Computed values

At the TASK level, a two-dimensional structure of ordered InTe0.5S0.5 (R3m, No. 160) (3 layers thick) (remark: doubtful) shows an EA of 4.9 eV.